Calculated properties

When a sheet of CuCoSeTe is calculated with rSCAN, the density of states within about 0.2 eV of the Fermi level is 0.576 states/eV per atom, the spin polarisation near the Fermi level is -46.07 % and the largest spin moment on one atom is 2.082 μB.

When La2Ni2I in No. 187 is calculated with LAK, the density of states within about 0.2 eV of the Fermi level is 0.895 states/eV per atom.

We ran DFT (LDA) on In2Fe2CSe in P4mm (-0.8% biaxial strain in the (001) plane) and found that its density of states within about 0.2 eV of the Fermi level is 0.520 states/eV per atom.

When Sb2S2Te in No. 139 is calculated with DFT-PBE (remark: doubtful), the density of states within about 0.2 eV of the Fermi level is 0.126 states/eV per atom.

When NbWS3Te in P3m1 is calculated with PBE+D3(BJ), the density of states within about 0.2 eV of the Fermi level is 0.733 states/eV per atom.

When CoNi2Mn in No. 10 is calculated with DFT (r2SCAN), the density of states within about 0.2 eV of the Fermi level is 0.845 states/eV per atom, the mean Fermi velocity is 3.098 10⁵ m/s, the spin polarisation near the Fermi level is -58.74 % and the largest spin moment on one atom is 3.343 μB.

We ran rev-vdW-DF2 on TiSeTe in No. 187 and found that its density of states within about 0.2 eV of the Fermi level is 0.604 states/eV per atom.

We ran DFT (LDA) on RuNbO4 in No. 65 and found that its density of states within about 0.2 eV of the Fermi level is 0.675 states/eV per atom, its spin polarisation near the Fermi level is -35.81 % and its largest spin moment on one atom is 0.608 μB.

When Ni2GeSi in No. 25 (uniaxial strain ∥ [001]: +2.4%, transverse dimensions constant) is calculated with DFT (LDA), the density of states within about 0.2 eV of the Fermi level is 0.320 states/eV per atom and the mean Fermi velocity is 5.813 10⁵ m/s.

We ran WC on Heusler Rh2CuSn (+3.6% (001) biaxial strain) and found that its density of states within about 0.2 eV of the Fermi level is 0.394 states/eV per atom and its mean Fermi velocity is 5.241 10⁵ m/s.

When FeNiO2 in No. 123 (-2.25% (001) biaxial strain, out-of-plane dimension fixed) is calculated with DFT-PBE, the density of states within about 0.2 eV of the Fermi level is 0.948 states/eV per atom, the mean Fermi velocity is 1.386 10⁵ m/s, the spin polarisation near the Fermi level is -83.90 % and the largest spin moment on one atom is 3.684 μB.

We ran DFT-PBE on Ti2Ir3Pt3B2 in P4mm and found that its density of states within about 0.2 eV of the Fermi level is 0.497 states/eV per atom.